First-principles data

HCN_ads → CH_ads + N_ads on silicon-terminated NbSi₂(101̄2)
functional: harmonic transition-state theory on optB88-vdW//rev-vdW-DF2
remark: the same calculation in rev-vdW-DF2 missed its lab check on barriers; the barrier may be far too high, as the path may not begin at the reactant's lowest pose
base-10 logarithm of the forward reaction rate constant in s⁻¹ at 200 °C: 4.0
base-10 logarithm of the forward reaction rate constant in s⁻¹ at 300 °C: 5.7
base-10 logarithm of the forward reaction rate constant in s⁻¹ at 400 °C: 6.8
log10 of the reaction probability per gas-surface collision at 300 °C: 0.0